{"formula": "W3Pt2Al4", "sg": "C222", "case": "on the lattice of W3Cu2Al4", "xc": "DFT (PBE)", "average DOS within approximately ±0.2 eV of the Fermi level [states/eV per atom]": 0.703}
{"formula": "Li4MoFe3P4", "sg": "Amm2, orthorhombic", "xc": "DFT (PBEsol)", "remark": "doubtful: it includes the strain energy of another functional's geometry", "formation energy from the elements [eV/atom]": -0.6}